Calculated properties

rock-salt calcium monoselenide, copper-on-calcium substitution, 1 in 16 | r2SCAN meta-GGA | ΔE_sub 5.89 eV